We ran r2SCAN+rVV10 with HSE06 band edges on I4/mmm NbPd3(001) on P-43m Cu3NbSe4(110), fit 2 (remark: this method failed a lab check: a barrier's change between two metals on one substrate) and found that its φBn is 0.828 eV and its φBp is 1.32 eV. We ran r2SCAN+rVV10 with HSE06 band edges on YOI on PbI2 (remark: this method failed a lab check: barrier for holes) and found that its valence band discontinuity ΔEv (positive if higher in PbI2) is 0.0574 eV. When the Ga0.875Al0.125N–Ga0.125Al0.875N heterointerface, strained to Al0.1875Ga0.8125N (0001) is calculated with HSE06+SOC, the conduction band discontinuity ΔEc (positive if higher in Ga0.125Al0.875N) is 0.973 eV, the theoretical band gap of Ga0.875Al0.125N is 3.50 eV and the theoretical band gap of Ga0.125Al0.875N is 4.90 eV. We ran r2SCAN+rVV10 on Pm-3m MgAg(110) on I4/mcm Cr5B3(101) and found that its work of separation is 2.79 J/m², its shortest nearest-neighbor distance across the interface is 2.26 Å and its V_CPD is -0.719 eV. We ran r2SCAN+rVV10 with HSE06 band edges on the ZnTe (110)/MgTi2O5 (001) interface and found that its valence band discontinuity ΔEv (positive if higher in ZnTe) is 2.25 eV and its conduction band discontinuity ΔEc (positive if higher in ZnTe) is -0.168 eV. We ran r2SCAN+rVV10 with HSE06 band edges on Ru7B3 (10-10) on a Ba4As2O (001) substrate (remark: this method failed a lab check: a barrier's change between two metals on one substrate) and found that its φBn is 0.0809 eV and its φBp is 1.05 eV. When Cu2BeGeSe4 in I-4 is calculated with r2SCAN+rVV10, the theoretical minimum direct band gap is 0.71 eV. When the ZnWO4 (111)/CaO2 (001) interface is calculated with r2SCAN+rVV10 with HSE06 band edges, the valence band discontinuity ΔEv (positive if higher in ZnWO4) is -2.48 eV and the conduction band discontinuity ΔEc (positive if higher in ZnWO4) is -3.24 eV. We ran r2SCAN+rVV10 on Re (10-10) on top of La2Si2O7 (001) and found that its shortest nearest-neighbor distance across the interface is 2.04 Å and its interface dipole is 1.08 eV. We ran r2SCAN+rVV10 on Fm-3m PbSe(111) on P-3m1 SnSe2(0001) and found that its work of separation is 0.259 J/m², its shortest nearest-neighbor distance across the interface is 3.15 Å and its interface dipole is -1.03 eV. We ran r2SCAN+rVV10 with HSE06 band edges on the Cu2HgSiTe4 (001)/SnTe (100) interface and found that its valence band discontinuity ΔEv (positive if higher in Cu2HgSiTe4) is -0.528 eV and its conduction band discontinuity ΔEc (positive if higher in Cu2HgSiTe4) is -0.0893 eV. When a Cu (111) coating on Hf-ended orthorhombic perovskite-type SrHfO3 (101) is calculated with r2SCAN+rVV10, the film–substrate separation is 2.21 Å. We ran r2SCAN+rVV10 on Fm-3m Au(111) on R-3m Th3N4(0001) and found that its shortest nearest-neighbor distance across the interface is 2.30 Å and its interface dipole is 1.31 eV. When Na (100) on top of PrCd (100), fit 3 is calculated with r2SCAN+rVV10, the work of separation is 1.05 J/m², the shortest nearest-neighbor distance across the interface is 3.01 Å and the V_CPD is -1.29 eV. We ran r2SCAN+rVV10 with HSE06 band edges on the SnO2 (100)/BaS3 (001) interface and found that its valence band discontinuity ΔEv (positive if higher in SnO2) is -1.88 eV and its conduction band discontinuity ΔEc (positive if higher in SnO2) is -1.48 eV. We ran r2SCAN+rVV10 with HSE06 band edges on C2/m CuAl(001) on R-3m NaInS2(10-14) (remark: this method failed a lab check: a barrier's change between two metals on one substrate) and found that its φBn is 0.405 eV and its φBp is 2.40 eV.